Computed values

With DD-RSH-CAM, we obtain for tellurium at the bismuth position in BiY₃O₃ (C2/m) a transition level above valence band (+1/-1) of 0.37 eV and a transition level below conduction band (+1/-1) of 0.40 eV.
With HSE06, we obtain for Sr on Hf's site next to Ti on Hf's site in HfO2 (Pca21) (remark: the host may rearrange around Sr_Hf–Ti_Hf(+1); the host may rearrange around Sr_Hf–Ti_Hf(0)) a transition level above valence band (+1/0) of 0.65 eV and a transition level below conduction band (+1/0) of 5.44 eV.